Computed values

1. copper in Fm$\bar{3}$m, cubic, cobalt at a substitutional copper site at the extrinsic stacking fault on the (111) plane: RPBE on r²SCAN geometries (remark: not checked against measurements) segregation energy at the site closest to the fault plane (negative = bound) 0.017 eV, minimum segregation energy among sites near the fault, negative if attractive 0.007 eV
2. silicon carbide in F$\bar{4}$3m, cubic, arsenic at a substitutional silicon site at the extrinsic stacking fault on the (111) plane, defect charge of +1: HSE06 on r²SCAN geometries (remark: not checked against measurements) dopant segregation energy at the site closest to the fault plane, taken from the side of the polar fault with the lower dopant energy, negative values meaning segregation is favored 0.168 eV, dopant segregation energy at the most favorable site near the fault, taken from the side of the polar fault with the lower dopant energy, negative values meaning segregation is favored 0.033 eV